Simulation summary

bare amorphous InGaZnO4, reaction TiCl4 → TiCl3* + Cl* (dissociative adsorption), 1.16 nm² cell / rev-vdW-DF2//r2SCAN+rVV10 (remark: not checked against measurements; one patch of a glass that a learned potential made) / adsorption energy E_ads of the reactant (negative = exothermic) -2.65 eV / E(product) − E(separated reactants) -2.64 eV / reaction energy from separated reactants to product at the most stable site found -2.76 eV
LiF(100), ligand transfer F* + NbCl5 → Cl* + NbFCl4, which hands Cl to a top Li atom (originally bonded to 5 F), A = 1.18 nm² per surface cell / RPBE//r2SCAN+rVV10 (remark: not checked against measurements) / E_ads before reaction (negative = bound) 0.04 eV / E_rxn, isolated reactants to isolated products 0.19 eV / reaction energy with products still adsorbed, relative to the separated reactants 0.48 eV / product desorption energy -0.29 eV
Si(111) with one Cl bonded to every outermost Si atom, etch step (*Si)2SiCl2 + F2(g) → (*Si)SiCl2F + *SiF (F2 breaking the Si-Si back bond; once the site has reacted with 1 Cl2), A = 1.15 nm² per surface cell / HSE06-D3(BJ)//r2SCAN+rVV10 (remark: not checked against measurements; an adsorbed atom starts beneath the surface; includes the strain of a crowded layer) / E_ads before reaction (negative = bound) 0.00 eV
SiO2 (amorphous, OH coverage 4.1 nm⁻²), reaction O-H* + SiMe2Cl2 → O-SiMe2Cl* + HCl (first ligand exchange), lateral cell size 1.45 nm² / r2SCAN+rVV10 (remark: not checked against measurements; one patch of a glass that a learned potential made) / adsorption energy E_ads of the reactant (negative = exothermic) -0.79 eV / E(separated products) − E(separated reactants) -0.33 eV / overall reaction energy at the most favourable site found (isolated reactants → isolated products) -0.60 eV / relative energy of the adsorbed product state before desorption (separated reactants = 0) -0.68 eV / desorption energy of the gas-phase product 0.35 eV
F-terminated α-Al2O3(0001) (10.2 F/nm²), ligand transfer F* + SiHCl(CH3)2 → H* + SiFCl(CH3)2, which hands H to a top Al atom (originally bonded to 2 O and 2 F), A = 1.37 nm² per surface cell / rev-vdW-DF2//r2SCAN+rVV10 (remark: not checked against measurements; the starting site has a lower form) / E_ads before reaction (negative = bound) -0.38 eV / E_rxn, isolated reactants to isolated products 0.22 eV / reaction energy with products still adsorbed, relative to the separated reactants -0.18 eV / product desorption energy 0.40 eV
clean GaP(001)-(2×4) in the mixed-dimer model, reaction Al(CH3)3(g) → Al(CH3)2* + CH3* (dissociative adsorption; Al(CH3)2 goes to the P atom and CH3 to the Ga atom) at the two atoms of one dimer (bare Ga and bare P), lateral cell area of 2.36 nm² / ωB97M-V//r2SCAN+rVV10 (remark: not checked against measurements) / E_ads before reaction (negative = bound) -1.35 eV / E(product) − E(separated reactants) -1.37 eV
(100) germanium with a 2×1 dimer reconstruction and every dimer atom singly H-terminated, etch step Br2(g) → Br (held as an anion, near the surface but with no covalent bond to it) + Br (on a further Ge and a further Ge), with the surface's Ge-Ge parted (the first reaction of Br2 near the Ge-Ge back bond of (*Ge)2GeBr2; once the site has reacted with 1 HBr), 1.28 nm² slab model / r2SCAN+rVV10 (remark: not checked against measurements) / adsorption energy E_ads before reaction (negative = exothermic) -0.47 eV / energy change on forming the product from the separated reactants -0.76 eV
amorphous Si2N2O surface with 1.7 NH2/nm², 3.4 OH/nm² and 3.4 NH/nm², etch step (*O)SiF3 + HCl(g) → *OH + SiClF3(g) (HCl breaking the last Si-O back bond; once the site has reacted with 2 HF; the site also has a dative bond to *NH2), at the Si initially bonded to F at 1.64, 1.64 and 1.67 Å, N at 1.75 Å and O at 1.77 Å, breaking its 1.77 Å bond, 1.18 nm² cell / r2SCAN+rVV10 (remark: not checked against measurements; a proton is already shared or passed in the adsorbed state; one patch of a glass that a learned potential made; one site of one small amorphous model; other bonds change too; the reference surface relaxed to a lower form; the surface is metastable, as it has a lower form) / adsorption energy E_ads before reaction (negative = exothermic) -0.69 eV
bare (10-10) face of hexagonal wurtzite ZnO, ligand transfer O* + PF5 → O-PF4* + F*, which hands F to a top Zn atom (originally bonded to 3 O), A = 1.34 nm² per surface cell / r2SCAN+rVV10 (remark: not checked against measurements) / E_ads before reaction (negative = bound) -2.02 eV / energy of the product relative to the separated reactants -1.92 eV
fivefold-coordinated site on ScF3(100), ligand transfer F* + SiCl4 → Cl* + SiFCl3, which hands Cl to a top Sc atom (originally bonded to 5 F), A = 1.62 nm² per surface cell / RPBE//r2SCAN+rVV10 (remark: not checked against measurements) / E_ads before reaction (negative = bound) 0.23 eV / E_rxn, isolated reactants to isolated products -0.14 eV / reaction energy with products still adsorbed, relative to the separated reactants 0.42 eV / product desorption energy -0.56 eV
clean GaAs(110), reaction NH2N(CH3)2(g) → NH2* + N(CH3)2* (dissociative adsorption; NH2 goes to the As atom and N(CH3)2 to the Ga atom) at two bonded surface atoms (bare Ga and bare As), 1.35 nm² cell / HSE06-D3(BJ)//r2SCAN+rVV10 (remark: not checked against measurements) / E_ads before reaction (negative = bound) -1.51 eV / E(product) − E(separated reactants) -1.24 eV
monoclinic HfO2(-111) hydroxylated to 2.3 terminal OH/nm² and 2.3 bridging OH/nm², reaction OH* + tBuOH → OtBu* + H2O (surface group's replacement), lateral cell size 1.31 nm² / RPBE//r2SCAN+rVV10 (remark: not checked against measurements) / adsorption energy E_ads of the reactant (negative = exothermic) -0.19 eV / E(separated products) − E(separated reactants) 0.31 eV / overall reaction energy at the most favourable site found (isolated reactants → isolated products) 0.36 eV / relative energy of the adsorbed product state before desorption (separated reactants = 0) 0.22 eV / desorption energy of the gas-phase product 0.09 eV
bare Ni(111) surface, reaction TiCl4 → TiCl3* + Cl* (dissociative adsorption), lateral cell area of 0.83 nm² / rev-vdW-DF2//r2SCAN+rVV10 (remark: not checked against measurements) / E_ads before reaction (negative = bound) -1.95 eV / E(product) − E(separated reactants) -1.81 eV / ΔE_rxn from the separated reactants to the product, at the most favourable site found -2.07 eV
fluorinated rutile TiO2(110), with 5.2 terminal F and 5.2 bridging F per nm², etch step *TiF + HCl(g) → *TiF-Cl + H (on 1 O) (HCl splitting its H-Cl bond), 1.15 nm² cell / rev-vdW-DF2//r2SCAN+rVV10 (remark: not checked against measurements; sensitive to the slab's thickness; the surface is metastable, as it has a lower form) / E_ads before reaction (negative = bound) -0.17 eV / energy of the product relative to the separated reactants 1.12 eV
Y2O3(111) (bixbyite), fluorinated with 9.3 F atoms per nm², etch step *YF3 + HF(g) → *YF3-F + H (on 1 O), where F is shared with Y (HF splitting its H-F bond), 1.94 nm² slab model / RPBE//r2SCAN+rVV10 (remark: not checked against measurements; the surface has many forms, and lower ones may exist) / adsorption energy E_ads before reaction (negative = exothermic) -0.39 eV / energy change on forming the product from the separated reactants 0.68 eV
CaF2(111), ligand transfer F* + HCl → Cl* + HF, which hands Cl to a top Ca atom (originally bonded to 7 F), A = 1.52 nm² per surface cell / rev-vdW-DF2//r2SCAN+rVV10 (remark: not checked against measurements) / E_ads before reaction (negative = bound) -0.33 eV / E_rxn, isolated reactants to isolated products -0.11 eV / reaction energy with products still adsorbed, relative to the separated reactants -0.49 eV / product desorption energy 0.37 eV
pristine AlN(10-10), reaction PH3(g) → PH2* + H* (dissociative adsorption; PH2 goes to the Al atom and H to the N atom) at two bonded surface atoms (bare Al and bare N), lateral cell size 1.23 nm² / RPBE//r2SCAN+rVV10 (remark: not checked against measurements) / adsorption energy E_ads of the reactant (negative = exothermic) -0.58 eV / E(product) − E(separated reactants) -1.83 eV
bare Re(0001) surface, reaction NH3 → NH2* + H* (dissociative adsorption), lateral cell area of 1.05 nm² / RPBE//r2SCAN+rVV10 (remark: not checked against measurements) / E_ads before reaction (negative = bound) -0.61 eV / E(product) − E(separated reactants) -0.69 eV / ΔE_rxn from the separated reactants to the product, at the most favourable site found -0.83 eV
otherwise clean GaSb(110), reaction PH3(g) + Cl* → PH2* + HCl(g) (exchange with a surface group; the molecule's H atom bonds to the surface group's Cl atom, and the rest of the molecule stays on the surface) at a surface Ga atom, a neighbouring Sb bears H, 1.58 nm² cell / RPBE//r2SCAN+rVV10 (remark: not checked against measurements) / E_ads before reaction (negative = bound) -0.31 eV / energy of reaction between isolated reactants and isolated products 0.75 eV / energy change from separated reactants to products still adsorbed on the surface 0.72 eV / desorption energy of the gaseous product 0.03 eV
β-Si3N4(0001) (θ_F = 6.0 nm⁻², θ_NH = 6.0 nm⁻²), ligand transfer F* + SiCl3(CH3) → Cl* + SiFCl2(CH3), which hands Cl to a top Si atom (originally bonded to 3 N and 1 F), A = 1.50 nm² per surface cell / rev-vdW-DF2//r2SCAN+rVV10 (remark: not checked against measurements) / E_ads before reaction (negative = bound) -0.35 eV / E_rxn, isolated reactants to isolated products 0.12 eV / reaction energy with products still adsorbed, relative to the separated reactants -0.25 eV / product desorption energy 0.37 eV
adsorbate-free In2O3(111) (bixbyite), ligand transfer O* + SOF2 → O-SOF* + F*, which hands F to a top In atom (originally bonded to 5 O), A = 1.78 nm² per surface cell / RPBE//r2SCAN+rVV10 (remark: not checked against measurements; a ligand has nearly transferred in the adsorbed state) / E_ads before reaction (negative = bound) 0.24 eV
(2×1) Si0.5Ge0.5(100) with one hydrogen atom chemisorbed on each atom of the surface dimers, etch step (*Ge)(*Si)(*SiH)GeH + HF(g) → (*Ge)(*SiH)GeHF + *SiH (HF breaking the Ge-Si back bond), reacting Ge with initial Ge–H 1.54 Å, Ge–Si 2.40 and 2.46 Å and Ge–Ge 2.44 Å, 2.40 Å bond cleaved, 1.22 nm² supercell / RPBE//r2SCAN+rVV10 (remark: not checked against measurements; one random arrangement of the alloy) / adsorption energy E_ads before reaction (negative = exothermic) 0.04 eV / energy change on forming the product from the separated reactants 0.52 eV
a-GaF3, ligand transfer F* + Hacac → acac* + HF, which hands acac to a top Ga atom (originally bonded to 5 F), A = 1.39 nm² per surface cell / RPBE//r2SCAN+rVV10 (remark: not checked against measurements; one site of one small amorphous model) / E_ads before reaction (negative = bound) -0.31 eV / net reaction energy including product desorption, relative to the separated reactants, for the lowest-energy surface form found -0.29 eV
clean InP(110), reaction GeH4(g) → GeH3* + H* (dissociative adsorption; GeH3 goes to the In atom and H to the P atom) at two bonded surface atoms (bare In and bare P), 1.47 nm² cell / RPBE//r2SCAN+rVV10 (remark: not checked against measurements) / E_ads before reaction (negative = bound) 0.09 eV / E(product) − E(separated reactants) 0.14 eV / ΔE_rxn from the separated reactants to the product, at the most favourable site found -0.33 eV